Simulation summary

formula, symmetry, case, method, ground-state q_Bader(Ga) [e], shift in the QTAIM atomic charge of Ga from its value in the defect-free crystal [e]
zinc-blende GaAs, F-43m, "interstitial As, charge +1, atom: Ga with 3 As at 2.30 to 2.37 Å, 2.3 Å from the defect", DFT (r2SCAN), 0.58, -0.09